When the Ba–vacancy complex (Ba$_\text{Hf}$–V$_\text{O}$) in monoclinic HfO$_2$ [#14] (O site type: 3 × Hf at mean 2.08 Å, spin polarization 0 μB at q = 0 and 1 μB at q = -1) is calculated with HISS (remark: such values missed their lab check), the vertical optical transition energy for electron ionization at q = -1 is 2.64 eV.
When Ti at the Zr position in m-O$_2$Zr (net spin moment: 1 μB for charge -1, 2 μB for charge -2) is calculated with HISS (remark: such values missed their lab check), the vertical optical transition energy for electron ionization at q = -2 is 1.45 eV.
When the N–Li complex (N$_\text{O}$–Li$_\text{i}$) in α-quartz O$_2$Si [#154] (spin magnetic moments of 1 and 0 μB in charge states -1 and -2, respectively, metastable in charge state -1) is calculated with HISS (remark: one charge is never the lowest (negative U); the pair isn't bound at some charges; such values missed their lab check), the vertical optical transition energy for electron ionization at q = -2 is 3.62 eV and the photon energy of vertical emission on hole capture at charge -2, if radiative is 5.35 eV.
When S at the O position in monoclinic Ga$_2$O$_3$ (O site type: 3 × Ga at mean 1.91 Å, spin polarization 1 μB at q = +3 and 0 μB at q = +2) is calculated with DD-r²SCAN (remark: one charge is never the lowest (negative U); the host also self-traps holes; such values missed their lab check), the Franck-Condon photoionization energy for hole release from charge +3 is 2.50 eV.
We ran HISS on the W–H complex (W$_\text{Hf}$–H$_\text{i}$) in HfO$_4$Zr [#7] (spin magnetic moments of 1 and 0 μB in charge states -2 and -3, respectively, metastable in charge state -3) (remark: such values missed their lab check) and found that its vertical optical transition energy for electron ionization at q = -3 is 1.28 eV.
We ran DD-r²SCAN on Bi at the Si position in N$_2$OSi$_2$ [#36] (net spin moment: 0 μB for charge -1, 1 μB for charge -2) (remark: it has rearranged away from the named sites; one charge is never the lowest (negative U); such values missed their lab check) and found that its vertical optical transition energy for electron ionization at q = -2 is 2.46 eV and its photon energy of vertical emission on hole capture at charge -2, if radiative is 5.59 eV.